Computed values

Rb₂CoPdF₆ (P4/mmm) by r²SCAN+U -> theoretical smallest direct band-gap energy E_g,dir 1.98 eV
FeVO3 (R3c) by r²SCAN+U -> theoretical smallest direct band-gap energy E_g,dir 1.31 eV
LaPS (P2₁/m) by HSE06 -> theoretical smallest direct band-gap energy E_g,dir 1.19 eV
BaLaCuSe₃ (Cmcm) by HSE06 -> theoretical smallest direct band-gap energy E_g,dir 2.25 eV, D_calc 5.67 g/cm3, energy relative to competing phases -48 meV/atom